DFT results

Cs$_2$Ti(TeO$_3$)$_3$ [No. 176] | r²SCANh | theoretical band-gap energy: 3.79 eV
NaBeP [No. 194] | r²SCANh | theoretical band-gap energy: 2.28 eV
Ba$_3$FeO$_5$ [No. 140] | r2SCAN | theoretical band-gap energy: 0.36 eV
ZnHfN$_2$ [No. 156] | DD-r²SCANH with spin-orbit coupling | theoretical band-gap energy: 3.49 eV